- GeSb2Se4, freestanding sheet: rev-vdW-DF2 a-axis length 3.988 Å, vertical distance between the top and bottom atoms 10.53 Å
- Al12As9SbP2 [Pm]: PBE a-axis length 7.014 Å, b lattice parameter 8.112 Å, c 9.922 Å
- InBTeF4 [F-43m], Sb_Te, sublattice concentration 1/4: PBE a-axis length 7.791 Å, average nearest-neighbor distance at the 20-coordinate dopant site 3.182 Å, change in cell volume per atom 2.648 %
- LaTaO4 (lanthanum tantalate) [Cmc21], P_O (site 3 of 4), sublattice concentration 1/16: PBE a-axis length 3.949 Å, b lattice parameter 14.77 Å, c 5.867 Å, average distance from the dopant site to its nearest neighbor 2.516 Å, change in cell volume per atom 1.315 %